1. HfTiO$_4$ (space group #18), (0 1 0) surface, 7.6 Å film: HSE06 hybrid DFT ionisation energy 7.51 eV
2. CdGeAs$_2$, thin (110)-oriented layer, about 8 Å thick (on the ordered crystal's own axes), with Bi for the outermost As: DFT (PBEsol) ionisation energy 4.42 eV